Relaxed structures from a DFT study of a Si dangling bond (backed by three Si) near the interface of Al2O3 on Si(001)

They can include metastable forms and reference structures, such as a clean host or a free molecule. Learned potentials proposed many of the starting structures, and made any amorphous part.

A reaction's end (Al54H4O93Si104), relaxed in r2SCAN:
255
Lattice="10.8885 0 0 0 10.8885 0 0.0498 0.3116 31.9149" pbc="T T T"
O 1.471 4.222 0.06
O 4.073 7.076 0.085
Si 7.891 8.627 0.268
Si 6.13 10.321 0.448
Si 5.188 5.944 0.542
Si 8.398 2.574 0.563
Si 0.285 5.275 0.601
Si 10.711 0.406 0.685
Si 2.593 3.164 0.694
Si 3.11 8.252 0.722
Si 6.9 1.282 1.808
Si 1.438 6.965 1.819
Si 6.906 7.047 1.769
Si 9.453 9.619 1.78
Si 9.597 4.14 1.911
Si 4.165 4.324 1.948
Si 1.46 1.522 1.953
Si 4.403 9.665 1.989
Si 5.561 2.81 3.122
Si 8.22 5.602 3.135
Si 0.044 8.323 3.133
Si 2.893 0.127 3.209
Si 8.264 0.097 3.3
Si 0.052 2.828 3.335
Si 2.766 5.639 3.296
Si 5.611 8.242 3.354
Si 6.889 4.207 4.516
Si 9.594 6.95 4.537
Si 1.446 9.659 4.521
Si 4.192 1.523 4.577
Si 1.428 4.238 4.633
Si 9.594 1.467 4.666
Si 4.158 6.947 4.655
Si 6.928 9.634 4.684
Si 5.528 5.543 5.936
Si 0.109 0.108 5.95
Si 5.528 0.145 5.967
Si 2.811 2.861 5.953
Si 8.226 2.877 5.953
Si 0.055 5.606 5.952
Si 2.779 8.321 5.953
Si 8.285 8.273 5.997
Si 1.446 1.488 7.317
Si 6.881 1.512 7.335
Si 4.167 4.215 7.315
Si 9.59 4.234 7.318
Si 6.881 6.911 7.319
Si 1.43 6.958 7.324
Si 4.142 9.672 7.319
Si 9.643 9.654 7.331
Si 2.788 0.129 8.694
Si 8.266 0.136 8.673
Si 0.063 2.852 8.669
Si 5.509 2.871 8.688
Si 2.806 5.582 8.666
Si 8.24 5.577 8.699
Si 0.088 8.312 8.703
Si 5.512 8.294 8.666
Si 4.148 1.5 10.027
Si 1.429 4.222 10.017
Si 9.594 6.97 10.041
Si 6.892 9.659 10.021
Si 9.598 1.498 10.073
Si 6.877 4.218 10.057
Si 4.162 6.932 10.054
Si 1.425 9.667 10.083
Si 5.548 0.165 11.356
Si 2.768 2.839 11.376
Si 8.203 2.846 11.432
Si 0.069 5.602 11.362
Si 5.559 5.601 11.43
Si 2.787 8.283 11.413
Si 8.233 8.311 11.426
Si 0.053 0.13 11.464
Si 4.182 4.17 12.687
Si 9.561 4.282 12.704
Si 4.205 9.679 12.669
Si 1.422 1.513 12.802
Si 6.852 1.473 12.832
Si 1.402 6.925 12.777
Si 6.923 6.958 12.846
Si 9.54 9.674 12.844
Si 2.841 5.512 14.005
Si 10.858 2.932 14.057
Si 5.545 8.411 14.101
Si 2.871 10.983 14.055
Si 5.468 2.853 14.162
Si 8.29 5.564 14.224
Si 10.892 8.266 14.162
Si 8.168 11.026 14.277
Si 4.163 6.965 15.264
Si 1.454 4.19 15.363
Si 1.45 9.666 15.364
Si 9.509 1.653 15.53
Si 6.841 4.191 15.535
Si 4.109 1.469 15.557
Si 9.605 6.938 15.688
Si 6.777 9.674 15.72
Si 0.478 0.6 16.409
Si 2.168 2.284 16.568
Si 5.697 5.895 16.65
Si 2.681 8.131 16.617
Si 0.526 5.802 16.756
Si 7.958 2.726 17.049
Si 7.975 8.091 17.037
Si 5.592 0.424 17.091
O 1.582 7.011 17.174
O 6.853 6.895 17.316
O 6.962 1.382 17.519
H 0.179 0.321 17.846
H 4.904 5.345 17.767
O 3.593 8.719 17.804
O 2.182 2.355 18.237
O 0.429 5.036 18.207
O 8.51 8.743 18.415
O 8.274 3.342 18.49
O 5.187 0.376 18.738
Al 1.059 3.619 19.24
Al 1.599 0.843 19.271
O 1.5 10.016 19.295
Al 7.009 0.893 19.406
Al 3.717 8.27 19.461
O 8.771 0.614 19.608
O 2.498 4.665 19.6
O 5.42 7.616 19.617
O 0.338 2.046 19.698
Al 1.153 6.041 19.748
O 5.428 4.69 19.845
O 7.919 5.616 19.878
Al 8.636 9.643 19.937
Al 6.256 6.16 20.035
O 2.241 7.466 20.016
Al 7.612 3.779 20.149
O 10.683 7.202 20.109
O 6.572 2.291 20.335
O 6.898 10.173 20.332
Al 4.428 0.208 20.417
Al 0.847 8.773 20.36
O 2.879 1.045 20.504
Al 9.817 1.606 20.632
Al 3.903 4.419 20.574
O 0.27 4.666 20.573
Al 9.11 6.643 20.716
O 4.273 9.402 20.712
O 10.161 9.631 20.811
Al 6.015 8.72 20.975
O 8.063 8.114 21.103
O 9.057 3.14 21.178
O 4.118 3.028 21.633
O 6.11 6.61 21.798
O 5.209 0.728 21.939
O 3.408 5.482 22.014
O 10.575 0.934 22.065
Al 2.799 1.892 22.056
Al 5.835 2.498 22.075
O 6.918 4.057 22.076
Al 10.417 4.429 22.134
O 1.359 9.197 22.121
O 9.077 5.704 22.257
O 1.515 3.105 22.397
Al 10.63 10.033 22.523
Al 4.646 6.465 22.749
O 6.205 9.132 22.752
O 7.344 1.672 22.936
Al 8.178 8.45 22.906
Al 6.651 10.931 22.926
Al 8.306 3.121 22.989
Al 2.167 4.636 22.98
O 0.718 5.601 23.031
Al 7.205 5.583 23.11
O 9.97 8.306 23.179
O 2.15 0.884 23.329
O 3.966 7.955 23.267
O 8.331 10.219 23.288
Al 2.406 8.744 23.413
Al 0.416 1.821 23.507
O 10.051 3.184 23.462
Al 10.873 6.974 23.903
O 5.255 2.736 23.976
O 5.471 5.582 24.001
O 7.643 7.155 23.999
O 7.907 4.35 24.339
Al 4.954 9.175 24.28
O 10.758 10.797 24.26
O 2.96 4.151 24.471
O 5.709 10.821 24.516
O 1.431 7.813 24.573
Al 4.737 4.217 24.716
O 3.166 9.744 24.721
Al 9.135 10.499 24.861
Al 2.105 0.414 25.077
Al 5.053 1.422 25.096
O 1.014 2.046 25.304
O 10.243 6.105 25.305
Al 8.847 5.052 25.601
O 3.417 1.544 25.683
Al 7.393 7.713 25.681
O 5.678 8.28 25.659
O 8.553 9.07 25.746
Al 2.319 3.106 25.856
O 8.554 0.645 26.193
Al 1.917 8.433 26.196
O 4.519 4.394 26.494
O 7.814 6.163 26.532
O 1.403 10.202 26.458
O 5.859 2.045 26.559
O 1.837 4.885 26.651
O 9.87 4.204 26.798
Al 0.26 5.707 26.838
O 3.391 7.459 26.779
Al 3.407 5.721 27.076
O 0.636 7.505 27.138
Al 7.341 1.399 27.18
Al 5.114 8.165 27.413
Al 8.221 9.786 27.403
O 2.774 2.914 27.706
Al 4.743 2.907 27.694
O 7.211 8.32 27.693
Al 0.428 10.899 27.781
Al 9.647 2.983 28.014
O 9.939 9.763 27.997
O 7.932 2.68 28.192
Al 7.459 6.63 28.226
O 7.039 10.916 28.215
O 5.579 6.575 28.273
O 10.596 1.536 28.351
O 4.646 9.492 28.36
Al 10.691 8.211 28.518
O 0.386 5.351 28.654
O 4.458 1.418 28.799
Al 1.824 4.273 28.765
O 3.264 5.321 28.855
O 1.846 11.023 28.925
Al 2.729 1.629 28.974
O 5.595 3.85 28.96
O 9.274 7.26 29.094
Al 5.446 10.789 29.141
O 8.027 5.246 29.211
Al 4.929 5.435 29.467
Al 7.267 3.684 29.55
O 9.914 3.525 29.694
Al 9.81 5.359 29.746
O 1.61 2.79 29.823
O 0.777 8.623 29.799
H 8.998 7.7 29.955
Al 10.862 2.087 30.211
Al 1.52 10.005 30.38
O 5.692 10.941 30.841
O 0.463 0.451 31.024
O 5.605 5.592 31.016
O 7.593 3.252 31.164
O 10.334 6.004 31.237
H 3.41 2.844 31.49
O 2.705 9.639 31.517
O 9.81 1.972 31.862

A reaction's end (Al54H4O93Si104), relaxed in HSE06:
255
Lattice="10.8885 0 0 0 10.8885 0 0.0498 0.3116 31.9149" pbc="T T T"
O 1.456 4.245 0.034
O 4.025 7.054 0.125
Si 7.839 8.676 0.304
Si 0.281 5.324 0.536
Si 6.083 10.345 0.466
Si 8.351 2.568 0.564
Si 5.15 5.929 0.551
Si 10.643 0.412 0.732
Si 2.567 3.191 0.713
Si 3.049 8.21 0.749
Si 6.853 1.3 1.835
Si 9.549 4.2 1.833
Si 6.849 7.08 1.774
Si 9.377 9.642 1.84
Si 1.391 6.957 1.874
Si 1.416 1.55 1.955
Si 4.122 4.344 1.987
Si 4.328 9.692 1.966
Si 5.524 2.829 3.145
Si 8.18 5.637 3.118
Si 2.843 0.153 3.215
Si 10.883 8.347 3.158
Si 8.21 0.134 3.341
Si 10.886 2.884 3.296
Si 2.729 5.647 3.339
Si 5.542 8.27 3.342
Si 6.86 4.237 4.515
Si 9.548 6.964 4.545
Si 1.406 9.686 4.532
Si 4.153 1.538 4.587
Si 1.376 4.248 4.643
Si 9.555 1.523 4.662
Si 4.115 6.982 4.673
Si 6.868 9.65 4.688
Si 0.07 0.15 5.942
Si 5.499 5.572 5.934
Si 5.487 0.164 5.978
Si 2.769 2.875 5.957
Si 8.19 2.914 5.962
Si 0.014 5.627 5.96
Si 8.237 8.293 5.995
Si 2.739 8.352 5.968
Si 1.412 1.506 7.324
Si 6.849 1.535 7.334
Si 4.135 4.237 7.306
Si 9.557 4.259 7.33
Si 6.849 6.932 7.326
Si 1.394 6.979 7.327
Si 4.108 9.695 7.333
Si 9.605 9.684 7.317
Si 2.756 0.151 8.702
Si 8.238 0.161 8.669
Si 0.035 2.874 8.672
Si 5.479 2.895 8.683
Si 2.78 5.604 8.662
Si 8.21 5.603 8.706
Si 0.054 8.342 8.695
Si 5.484 8.316 8.671
Si 4.124 1.523 10.026
Si 1.409 4.242 10.014
Si 9.57 6.996 10.039
Si 6.871 9.68 10.019
Si 9.575 1.516 10.072
Si 6.85 4.238 10.055
Si 4.138 6.95 10.053
Si 1.397 9.686 10.083
Si 5.529 0.188 11.35
Si 2.748 2.861 11.375
Si 8.181 2.867 11.425
Si 0.052 5.626 11.354
Si 5.538 5.622 11.428
Si 2.765 8.303 11.409
Si 8.214 8.334 11.424
Si 0.034 0.151 11.463
Si 4.165 4.189 12.684
Si 9.547 4.302 12.692
Si 4.191 9.697 12.659
Si 1.409 1.53 12.8
Si 6.836 1.494 12.824
Si 1.387 6.942 12.771
Si 6.908 6.976 12.841
Si 9.526 9.692 12.839
Si 10.846 2.953 14.047
Si 2.827 5.53 14.001
Si 2.866 11.003 14.048
Si 5.533 8.43 14.091
Si 5.457 2.876 14.154
Si 8.283 5.583 14.213
Si 10.883 8.284 14.155
Si 8.157 0.159 14.262
Si 4.16 6.976 15.257
Si 1.443 4.202 15.354
Si 1.452 9.677 15.351
Si 4.109 1.486 15.547
Si 9.505 1.666 15.511
Si 6.842 4.206 15.524
Si 9.604 6.952 15.678
Si 6.777 9.692 15.702
Si 0.479 0.616 16.387
Si 2.163 2.296 16.553
Si 5.706 5.913 16.64
Si 2.679 8.138 16.609
Si 0.523 5.812 16.756
Si 7.962 2.736 17.035
Si 7.979 8.113 17.02
Si 5.606 0.443 17.076
O 1.574 7.025 17.148
O 6.855 6.926 17.285
O 6.977 1.389 17.502
H 0.176 0.332 17.821
H 4.93 5.361 17.767
O 3.587 8.712 17.804
O 2.176 2.364 18.22
O 0.445 5.053 18.212
O 8.516 8.764 18.394
O 8.28 3.346 18.474
O 5.208 0.387 18.718
Al 1.071 3.629 19.243
Al 1.608 0.86 19.274
O 1.478 10.039 19.301
Al 7.03 0.898 19.395
Al 3.722 8.268 19.459
O 8.786 0.611 19.608
O 2.506 4.669 19.609
O 5.418 7.602 19.644
O 0.347 2.058 19.689
O 5.42 4.693 19.845
Al 1.158 6.046 19.753
O 7.917 5.609 19.874
Al 8.643 9.639 19.929
O 2.238 7.478 20.009
Al 7.631 3.773 20.141
Al 6.258 6.149 20.068
O 10.686 7.201 20.106
O 6.584 2.293 20.322
O 6.909 10.175 20.317
Al 4.45 0.224 20.395
Al 0.848 8.78 20.359
O 2.903 1.062 20.492
Al 9.836 1.603 20.629
Al 3.907 4.422 20.59
O 0.289 4.672 20.584
Al 9.115 6.634 20.709
O 4.283 9.42 20.682
O 10.156 9.616 20.822
Al 6.016 8.737 20.963
O 8.065 8.105 21.09
O 9.069 3.133 21.165
O 4.138 3.031 21.648
O 6.121 6.582 21.822
O 5.223 0.732 21.922
O 10.615 0.921 22.043
O 3.409 5.49 22.021
Al 2.828 1.884 22.061
Al 5.858 2.493 22.069
O 6.935 4.043 22.075
Al 10.426 4.433 22.141
O 1.371 9.2 22.122
O 9.086 5.697 22.241
O 1.535 3.082 22.393
Al 10.641 10.029 22.524
O 6.204 9.131 22.735
Al 4.658 6.454 22.771
O 7.367 1.657 22.917
Al 8.199 8.434 22.89
Al 6.654 10.925 22.913
Al 8.325 3.112 22.975
Al 2.172 4.622 22.975
O 0.717 5.583 23.068
Al 7.222 5.569 23.111
O 9.989 8.3 23.194
O 2.196 0.856 23.335
O 3.984 7.961 23.268
O 8.323 10.198 23.288
O 10.071 3.16 23.438
Al 2.422 8.755 23.411
Al 0.433 1.804 23.5
Al 10.9 6.978 23.944
O 5.306 2.719 23.988
O 5.483 5.562 24.017
O 7.657 7.148 23.978
O 10.732 10.823 24.247
O 7.97 4.35 24.32
Al 4.987 9.158 24.287
O 2.996 4.11 24.424
O 5.706 10.816 24.498
O 1.462 7.825 24.571
Al 4.748 4.188 24.714
O 3.181 9.705 24.78
Al 9.129 10.465 24.853
Al 2.153 0.453 25.091
Al 5.088 1.418 25.111
O 1.058 2.05 25.288
O 10.261 6.164 25.375
Al 8.877 5.069 25.606
O 3.458 1.568 25.716
Al 7.412 7.677 25.667
O 5.725 8.29 25.662
O 8.585 9.03 25.744
Al 2.329 3.159 25.857
O 8.552 0.573 26.23
Al 2.054 8.467 26.159
O 1.424 10.25 26.434
O 4.47 4.307 26.495
O 1.86 4.914 26.528
O 7.729 6.098 26.467
O 5.886 2.004 26.59
O 9.882 4.231 26.823
O 3.484 7.421 26.764
Al 0.305 5.728 26.905
Al 3.392 5.686 27.072
Al 7.367 1.379 27.221
O 0.843 7.546 27.183
Al 5.191 8.1 27.431
Al 8.211 9.771 27.383
Al 4.714 2.84 27.697
O 2.696 2.871 27.749
O 7.261 8.286 27.698
Al 0.385 10.922 27.703
Al 9.684 3.02 28.038
O 9.957 9.749 27.992
O 7.98 2.667 28.204
Al 7.607 6.586 28.194
O 7.049 10.893 28.246
O 5.66 6.53 28.275
O 10.615 1.55 28.353
Al 10.595 8.141 28.359
O 4.686 9.422 28.376
O 9.458 6.876 28.513
O 0.543 5.22 28.669
O 4.393 1.328 28.768
Al 1.912 4.16 28.91
O 3.315 5.257 28.852
O 1.737 10.873 28.948
Al 2.668 1.498 28.953
O 5.602 3.771 28.958
Al 5.447 10.738 29.151
O 7.995 5.233 29.319
Al 4.996 5.394 29.438
Al 7.276 3.655 29.556
Al 9.85 5.424 29.632
O 9.941 3.549 29.725
O 1.639 2.648 29.916
O 0.435 8.498 29.946
Al 10.833 2.078 30.245
Al 1.339 9.955 30.422
H 0.245 7.743 30.566
O 5.645 10.941 30.855
O 5.534 5.548 31.041
O 0.35 0.399 31.055
O 10.507 6.193 31.086
O 7.547 3.155 31.155
H 3.42 2.89 31.534
O 2.531 9.452 31.467
O 9.785 1.984 31.89
